Simulation summary

[PBEsol (partly with r2SCAN force constants) + T-matrix and Boltzmann transport] 3C-SiC (F-43m), Pb on Si's site, neutral, 1e20 defects/cm³ (remark: the same calculation in r2SCAN missed its lab check; from a small supercell, whose images affect the defect strongly): loss of lattice thermal conductivity (LTC) at 300 K = 66 %, Δ(1/κ) at 300 K = 4.1 m K/kW